one-shot HSE06 on r²SCAN+rVV10 orbitals and geometries predicts that anatase TiO$_2$ (101) (bulk I41/amd, free-standing slab, 6 cation layers) (2×1 cell, bare, doped with 1 La for Ti and 1 interstitial H per 39 Å² cell, dopants in the outermost cation layer) (remark: the same calculation in r2SCAN+rVV10 missed its lab check) has a La segregation energy with respect to the middle of the slab (negative values favour segregation) of -1.422 eV per La.
PBEsol on r²SCAN+rVV10 geometries predicts that a free-standing (001) film of 6 cation layers cut from monoclinic (P21/c) Hf0.5Zr0.5O2 (Hf and Zr in alternate planes, 2×1 cell, bare, doped with 2 La for Hf and 1 O vacancy per 53 Å² cell, dopants in the outermost cation layer at the face with the lower vacuum level before doping) (remark: the same calculation in r2SCAN+rVV10 missed its lab check; includes a lasting rearrangement of the host) has a La segregation energy with respect to the middle of the slab (negative values favour segregation) of -1.211 eV per La.